First-principles data

tetragonal CdPbSe2 in No. 99, under 2 GPa pressure; rev-vdW-DF2; N(E) within ~0.2 eV of EF 0.202 states/eV per atom; Fermi velocity averaged over the Fermi surface 4.104 10⁵ m/s